Task: estimate the r²SCAN+U result for F7NpRb2 [C2/c].
Answer: formation enthalpy -3.42 eV atom⁻¹

Q: What does HSE06 give for K2UBr4Cl2 [C2/m]?
A: The largest magnitude of the magnetisation integrated over one U-centred atomic sphere is 1.88 μ_B.

Q: What does r2SCAN give for Pb2Pt [I4/mcm]?
A: The absorption cross section per unit volume of a small sphere in water from 400 to 700 nm is 12 μm²/μm³ and the absorption cross section per unit volume of a small sphere in water from 700 to 1350 nm is 3.5 μm²/μm³.

Task: estimate the r2SCAN result for AuLi6Sn [R-3m].
Answer: plasma energy ħω_p 4.32 eV, RMS Fermi velocity 6.80 ×10⁵ m/s, product of resistivity and mean free path 19.3 ×10⁻¹⁶ Ω m², lowest Drude plasma frequency 2.91 eV, max. plasma freq. 4.87 eV and figure of merit ρλ along the optimal transport axis 15.6 ×10⁻¹⁶ Ω m²

Task: estimate the r2SCAN result for La2NiPt6B [R-3m].
Answer: shear modulus μ 49.9 GPa, modulus of elasticity 135 GPa, Poisson's ratio (μ) 0.36, volumetric mass density 13.9 g/cm^3, bulk modulus 155 GPa and universal anisotropy index A^U 0.94

Task: estimate the r2SCAN result for HfSn4Zr [Amm2].
Answer: unscreened free-carrier plasma energy ħω_p 3.29 eV, minimum unscreened ħω_p over polarizations 2.13 eV, lowest plasmon frequency 15.10 eV, solar-weighted absorptance of an optically thick sample 42 %, visible light transmittance of a 10 nm film 17 % and spectral width of the hyperbolic regime 0.00 eV

Q: What does r²SCAN+rVV10 shifted to the HSE06 gap give for C32H32Br2N4Pd [P-1]?
A: The index of refraction at 10° to the a-axis for a wavelength of 589 nm is 1.73, the index of refraction at 589 nm along a principal axis tilted 24° from b is 1.79 and the principal index of refraction at λ = 589 nm with vibration direction 16° from c is 1.93.

Task: estimate the r2SCAN result for Ag3EuP2S8 [C2/c].
Answer: magnetisation μ0M 0.22 T and spin polarisation at the Fermi level 55 %